Computed values

According to DFT (PBEsol), RuSi₂Sr (P2₁/m) (remark: without LO-TO splitting) has a highest-frequency Γ mode without LO–TO splitting of 421 1/cm.